First-principles data

At the DFT-PBEsol level, monoclinic Co1 Ni2 Pt1 Si4 [Pm] (on the lattice of PtPdNi2Si4) shows an electronic density of states near the Fermi level (within about 0.2 eV) of 0.302 states/eV per atom.

According to DFT-PBEsol, GaAlNAs [R3m] (-0.75% biaxial strain in the (0001) plane) has an electronic density of states near the Fermi level (within about 0.2 eV) of 0.147 states/eV per atom, an E_strained − E_unstrained of 1.130 meV atom⁻¹ and an average in-plane normal stress (+ tensile, − compressive) of -1.427 GPa.

At the DFT-PBE level, orthorhombic Al2 O6 Pb1 Sn1 [Pmm2] (remark: doubtful) shows an electronic density of states near the Fermi level (within about 0.2 eV) of 0.310 states/eV per atom.

At the DFT-PBEsol level, trigonal C2 Ge2 Nb1 Si3 [P3m1] shows an electronic density of states near the Fermi level (within about 0.2 eV) of 0.274 states/eV per atom.

According to DFT-PBEsol, cubic Fe4 Hf1 Y1 [F-43m] (spins alternating (001) planes) has an electronic density of states near the Fermi level (within about 0.2 eV) of 1.604 states/eV per atom, a maximum site-projected spin moment of 0.897 Bohr magnetons and an E − EFM (reference started ferromagnetic) of 135.8 meV per Fe atom.

At the DFT-PBEsol level, FeZnO2 [P-6m2] (on the lattice of MnZnO2) shows an electronic density of states near the Fermi level (within about 0.2 eV) of 0.751 states/eV per atom, an average Fermi velocity of 1.763 10⁵ m/s and a near-EF spin polarization of -96.27 %.

According to PBE+D3, hexagonal Au1 Ga1 Se1 Te1 [P-6m2] (at 1 GPa) has an electronic density of states near the Fermi level (within about 0.2 eV) of 0.401 states/eV per atom.

At the LDA+SOC level, trigonal Pt1 S1 Se3 Ti1 [P3m1] shows an electronic density of states near the Fermi level (within about 0.2 eV) of 0.365 states/eV per atom.

According to DFT-PBEsol, tetragonal Fe1 Ni6 Pd1 [P4/mmm] has an electronic density of states near the Fermi level (within about 0.2 eV) of 1.153 states/eV per atom, a near-EF spin polarization of -66.11 % and a maximum site-projected spin moment of 2.776 Bohr magnetons.

According to WC, orthorhombic Ge1 Ir1 [Pnma] has an electronic density of states near the Fermi level (within about 0.2 eV) of 0.542 states/eV per atom.

According to PBEsol+SOC, TiWN2 [P-6m2] (-1% biaxial strain in the (0001) plane) (remark: doubtful: the average over energy may be far from the value at the Fermi level itself, and can even change the other way) has an electronic density of states near the Fermi level (within about 0.2 eV) of 0.449 states/eV per atom.

At the DFT-PBEsol level, orthorhombic Si2 Ti1 V1 [Pmmm] shows an electronic density of states near the Fermi level (within about 0.2 eV) of 0.700 states/eV per atom and an average Fermi velocity of 3.812 10⁵ m/s.

At the SCAN level, trigonal Al1 Ge1 Mo1 [P3212] shows an electronic density of states near the Fermi level (within about 0.2 eV) of 0.552 states/eV per atom.

At the PBE+D3(BJ) level, trigonal Mo1 Nb1 S3 Se1 [P3m1] (at 1.5 GPa) shows an electronic density of states near the Fermi level (within about 0.2 eV) of 0.446 states/eV per atom.

According to r2SCAN+SOC, TiMoTe4 [P-6m2] (+1.5% shear strain between [11-20] and [0001]) has an electronic density of states near the Fermi level (within about 0.2 eV) of 0.239 states/eV per atom.

According to DFT-PBEsol, hexagonal chromium monocarbide [P-6m2] (on the lattice of WC) has an electronic density of states near the Fermi level (within about 0.2 eV) of 0.442 states/eV per atom, an average Fermi velocity of 2.836 10⁵ m/s and a maximum site-projected spin moment of 0.000 Bohr magnetons.

According to DFT-PBEsol, tetragonal Ba1 Cr1 Sb2 [I4/mmm] (-1.6% uniaxial strain along [001]) has an electronic density of states near the Fermi level (within about 0.2 eV) of 0.774 states/eV per atom, a maximum site-projected spin moment of 3.096 Bohr magnetons, an E_strained − E_unstrained of 0.864 meV atom⁻¹ and a uniaxial stress (tension positive) of -0.537 GPa.

According to DFT-PBEsol, W2NiAl5 [P4/mmm] has an electronic density of states near the Fermi level (within about 0.2 eV) of 0.571 states/eV per atom, a near-EF spin polarization of -15.07 % and a maximum site-projected spin moment of 0.100 Bohr magnetons.

According to MS2, MnMoN2 [P-6m2] (on the lattice of WMoN2) has an electronic density of states near the Fermi level (within about 0.2 eV) of 0.401 states/eV per atom, an average Fermi velocity of 1.640 10⁵ m/s, a near-EF spin polarization of 9.99 % and a maximum site-projected spin moment of 4.249 Bohr magnetons.

According to DFT-PBE, cubic Ag1 Zr3 [Pm-3m] (-1.5% biaxial strain in the (001) plane) has an electronic density of states near the Fermi level (within about 0.2 eV) of 1.287 states/eV per atom and an average Fermi velocity of 2.906 10⁵ m/s.

At the DFT-PBE level, Co3PtSi4 [R3] shows an electronic density of states near the Fermi level (within about 0.2 eV) of 0.441 states/eV per atom.

At the PW91 level, hexagonal B1 N2 Sb1 [P-6m2] shows an electronic density of states near the Fermi level (within about 0.2 eV) of 0.465 states/eV per atom and an average Fermi velocity of 5.636 10⁵ m/s.

According to DFT-PBEsol, trigonal Mo1 S2 Se4 Sn2 [P-3m1] has an electronic density of states near the Fermi level (within about 0.2 eV) of 0.228 states/eV per atom.

At the DFT-PBE level, tetragonal Bi1 Li1 [P4/mmm] (remark: doubtful) shows an electronic density of states near the Fermi level (within about 0.2 eV) of 0.337 states/eV per atom.

According to optB88-vdW, monoclinic ordered Sn0.25Ge0.375Si0.375 [Cm] (+1% uniaxial strain along [100]) has an electronic density of states near the Fermi level (within about 0.2 eV) of 0.044 states/eV per atom.

According to PW91, orthorhombic C1 Te1 Zn3 [Pmmm] (at 8 GPa) has an electronic density of states near the Fermi level (within about 0.2 eV) of 0.199 states/eV per atom.

At the DFT-PBE level, VWSe4 [P-6m2] (on the lattice of TaWSe4) shows an electronic density of states near the Fermi level (within about 0.2 eV) of 0.181 states/eV per atom, a near-EF spin polarization of -43.25 % and a maximum site-projected spin moment of 1.246 Bohr magnetons.

At the WC level, cubic Cd1 Pt7 [Fm-3m] (on the lattice of GaPt7) (remark: doubtful) shows an electronic density of states near the Fermi level (within about 0.2 eV) of 1.034 states/eV per atom.

At the DFT-PBE level, rhombohedral Hf1 N1 O1 Sn1 [R3m] shows an electronic density of states near the Fermi level (within about 0.2 eV) of 0.125 states/eV per atom.

According to DFT (LDA), tetragonal Au2 Li1 Sb2 [I4/mmm] has an electronic density of states near the Fermi level (within about 0.2 eV) of 0.293 states/eV per atom.

According to RPBE, cubic Fe3 Ga1 N1 [Pm-3m] (remark: doubtful: a missing or small moment may come from starting with too little spin, or none) has an electronic density of states near the Fermi level (within about 0.2 eV) of 1.240 states/eV per atom.

At the DFT-PBEsol level, orthorhombic ordered NiGe0.5Si0.5 [Pmm2] shows an electronic density of states near the Fermi level (within about 0.2 eV) of 0.311 states/eV per atom and an average Fermi velocity of 5.861 10⁵ m/s.